Calculated properties

TiW3O8 (No. 3) by r²SCAN -> ρ 9.226 g/cc, average distance from each atom to its closest neighbor 1.954 Å, lattice constant a 4.784 Å, unit cell dimension b 5.668 Å, unit-cell parameter c 4.830 Å, conventional-cell β 91.53 degrees
(100)-oriented BiSb3Te6 surface (No. 44), 6.5 Å thick film by HISS -> vacuum work function 4.76 eV
WMoSn (No. 139), Nb at the Mo position, 1 in every 10 substituted by LDA -> density of states N(E) averaged over approximately E_F ± 0.4 eV 0.433 states/eV per atom
(100)-oriented Ni5Zn2As surface (No. 139), 7.2 Å thick film by GGA-PBEsol (remark: doubtful) -> density of states N(E) averaged over approximately E_F ± 0.2 eV 0.884 states/eV per atom
YInV2O8 (No. 119), Ta at the vanadium position (site 2 of 2), 1 in every 6 substituted by DD-r2SCANH -> calculated largest eigenvalue gap in the neighborhood of the Fermi level 5.270 eV, calculated energy of the lowest unoccupied state relative to the highest occupied state 5.270 eV
(110)-oriented Ti8Ta surface (No. 139), 6.1 Å thick film by optPBE-vdW -> density of states N(E) averaged over approximately E_F ± 0.2 eV 2.096 states/eV per atom
SrInBF6 (No. 1), 2D sheet, 2 ML by LDA (remark: doubtful) -> conduction band minimum below the vacuum level 5.56 eV
niobium monosulfide (No. 164), Pd at the Nb position, 1 in every 18 substituted by GFN1-xTB (tight binding) -> density of states N(E) averaged over approximately E_F ± 0.4 eV 1.536 states/eV per atom
SrAgCu (I-4m2), (100) surface, 6.4 Å film by GGA-PBEsol -> density of states N(E) averaged over approximately E_F ± 0.2 eV 0.478 states/eV per atom
Au3Ag7In2 (No. 156), neutral In vacancy defect (next to 3 Ag, 3 Au and 6 In), 48-atom simulation cell by r²SCAN -> density of states N(E) averaged over approximately E_F ± 0.4 eV 0.284 states/eV per atom
(010)-oriented Ba2ZnNAs surface (No. 11), 6.2 Å thick film by r²SCAN -> valence band maximum below the vacuum level 3.03 eV
(110)-oriented TaNbWMo surface (No. 99), 6.8 Å thick film by GGA-PBEsol -> surface energy σ 3.10 J/m²
(110)-oriented Y2SbTe surface (No. 123), 12.2 Å thick film by r²SCAN -> surface energy σ 0.49 J/m²
(11-20)-oriented Sr2PdZn surface (No. 160), 8.8 Å thick film by r²SCAN -> density of states N(E) averaged over approximately E_F ± 0.2 eV 0.532 states/eV per atom
Fe5CoPd4 (Pmmm) by PBEsol+DMFT -> largest lasting magnetic moment of any d shell in the paramagnetic regime 2.774 μ_B, maximum short-time (τ = 0) d-shell moment 2.912 μ_B
HfTa5N6 (No. 164), neutral N vacancy defect (site 1 of 3), vs. pure elements, 48 atoms/cell by HSE (remark: doubtful: it includes the strain energy of another functional's geometry) -> E_form 3.25 eV
TaV2W2Si10 (I4/mmm), Mo substituting for W, 25% Mo by HSE -> density of states N(E) averaged over approximately E_F ± 0.4 eV 0.228 states/eV per atom
Ca3Sc2HfAs6 (No. 12) by GGA-PBEsol (remark: without LO-TO splitting) -> top zone-centre optical mode 243 cm^-1
La6AlTe2 (No. 189) by r²SCAN -> V/N 32.5 Å3/atom
2H delafossite copper aluminum oxide, Br at the O position, 1 in every 16 substituted by r²SCAN -> lattice constant a 2.890 Å, unit-cell parameter c 11.68 Å, doped-site bond distance d_avg, averaged over the 4 nearest neighbours 2.463 Å, ΔV_atom/V_atom 6.335 %
HfMn2P2 (No. 139) by LDA -> E_form -0.95 eV per atom
FeCoGaSi (No. 216), neutral Ga-on-Fe antisite defect, 32-atom simulation cell by GGA-PBEsol -> density of states N(E) averaged over approximately E_F ± 0.4 eV 0.583 states/eV per atom, DOS spin polarization near E_F 12.96 %, net spin magnetic moment per cell 2.078 μ_B, highest spin moment of any atom 0.233 μ_B
Mg2AuAg (No. 123), neutral interstitial N, vs. pure elements, 32 atoms/cell by r²SCAN -> E_form 0.63 eV
LuScH2O2Se2 (No. 6) by HSE -> calculated bandgap 2.63 eV
Fe3PtNi2, (110)-oriented film, thickness ≈ 7 Å, indices referred to the ordered cell, W substituted for the outermost Fe by r²SCAN -> density of states N(E) averaged over approximately E_F ± 0.2 eV 0.765 states/eV per atom, DOS spin polarization near E_F -37.07 %, highest spin moment of any atom 2.851 μ_B
KNaS (Pnma), Se substituting for S, 1 in 8 by HSEsol -> calculated largest eigenvalue gap in the neighborhood of the Fermi level 3.517 eV, calculated energy of the lowest unoccupied state relative to the highest occupied state 3.517 eV
PdMoP2 (No. 194), neutral P-on-Pd antisite defect, 32-atom simulation cell by mBEEF -> density of states N(E) averaged over approximately E_F ± 0.4 eV 0.361 states/eV per atom
BaMn3As3 (No. 176) by r²SCAN (remark: doubtful: it relaxed to a cell whose proportions differ from the given one's by over 8%) -> V/N 22.9 Å3/atom
RbLi2F3 (I4/mmm), (100) surface, 5.8 Å film by optPBE-vdW -> valence band maximum below the vacuum level 6.95 eV
Ga5P3Se3 (No. 6), As at the Se position (2-fold site), 1 in every 9 substituted by MACE-MPA-0 (machine-learned potential) -> ΔE_sub 1.22 eV
ScGa11Ge6O30 (No. 1) by MACE-MPA-0 (machine-learned potential) -> incompressibility 143 GPa
CeRu2P2 (No. 139), neutral Ru vacancy defect, vs. pure elements, 25 atoms/cell by MACE-MPA-0 (machine-learned potential) -> E_form 1.55 eV